DFT (r2SCAN) run on InGaZnO4 in the amorphous state, In atom (bonded to 5 O and 1 H; to 6 O without the defect; 1.90 Å from the defect) at an O vacancy holding two H (charge 0; as two H on metals; the missing O was bonded to 3 In and 1 Zn; nearest metals Zn at 1.9 Å, In at 2.2 Å, In at 2.2 Å, In at 2.3 Å and Zn at 3.0 Å) (remark: such values missed their lab check, which had only other elements; a learned potential made the glass) finished: quadrupole coupling C_Q of ¹¹⁵In = -141 MHz, field-gradient asymmetry η = 0.88